DFT results

Calculations on MgMn2Au3 (P4/mmm, No. 123) with r²SCAN+rVV10 (remark: not the ground state) yield a mean atomic volume of 16.6 Å^3/atom.